| Crystal | Space group | System | Method | Calculated band gap [eV] |
|---|---|---|---|---|
| Ga2Al3PBi4 | R3m | on the lattice of Ga2Al3PSb4 | optB88-vdW | 0.00 |
| monoclinic AcSr₂NaTeSe₃ | Pm | - | HSE | 2.05 |